When NaHSe (P2$_{1}$/m, #11) is calculated with HISS, the computed lowest direct band-gap energy E$_{dir}$ is 4.026 eV. We ran B1WC on Mg2Cd2ZnTe5 (Cm) and found that its computed lowest direct band-gap energy E$_{dir}$ is 2.276 eV. When Sc$_{3}$As$_{2}$Se (P$\bar{3}$m1, #164) (+0.5% uniaxial strain along [11-20]) is calculated with GGA-PBEsol, the reflectivity at 589 nm is 35.84 %, the 589 nm refractive index is 3.285, the optical constant k at λ = 589 nm is 1.456, the 193 nm refractive index is 1.848 and the optical constant k at λ = 193 nm is 2.014. We ran TASK on Li$_{2}$SrNb$_{2}$O$_{7}$ (I4/mmm, #139) and found that its orientationally averaged effective hole mass (harmonic average) is 1.688 m0.